formula, space group, functional, result
ScIn6Sn, "P4/mmm, tetragonal", DFT (r2SCAN), mass per unit volume 7.14 g cm⁻³; signed distance to the hull of all other phases (positive above) 61 meV atom⁻¹; crystal binding energy relative to isolated atoms 2.85 eV atom⁻¹; density of states at the Fermi level 0.54 per eV per atom
TiOs3B8, P63/mmc, DFT (r2SCAN), electrical resistivity at 300 K 10.9 μΩ-cm